Relaxed structures from a DFT study of the gas-phase abstraction Sb(N(CH3)2)3 + Cl → Sb(CH3NCH2)(N(CH3)2)2 + HCl

They can include metastable forms and fragments. Learned potentials proposed many of the starting structures.

The reactants' complex (6 C, 1 Cl, 18 H, 3 N and 1 Sb atoms, doublet), relaxed in ωB97X-D3(BJ):
29
pbc="F F F"
Sb 0.724 1.19 -0.648
C -1.663 -0.311 1.629
H -2.16 -1.053 0.976
H -0.715 -0.732 1.99
H -2.341 -0.121 2.484
N -1.413 0.906 0.909
C -2.595 1.505 0.353
H -3.296 1.795 1.16
H -2.332 2.402 -0.229
H -3.127 0.793 -0.305
C -0.726 -0.008 -2.873
H 0.082 -0.254 -3.589
H -0.97 1.061 -3.001
H -1.624 -0.588 -3.154
N -0.361 -0.282 -1.494
C -0.018 -1.673 -1.272
H -0.881 -2.317 -1.525
H 0.84 -2.007 -1.889
H 0.229 -1.836 -0.213
C 1.64 0.902 2.106
H 2.557 1.522 2.156
H 1.659 0.216 2.973
H 0.768 1.565 2.227
N 1.529 0.141 0.87
C 2.667 -0.74 0.666
H 2.57 -1.295 -0.275
H 2.719 -1.471 1.494
H 3.63 -0.196 0.628
Cl 2.606 0.884 -2.154
